RbSb(0 0 1) slab [#19], d<sub>slab</sub> = 12.7 Å / DFT-PBEsol / calculated E<sub>g</sub> (direct) 0.834 eV [expt.: bulk RbSb (P212121): band gap 0.88 eV]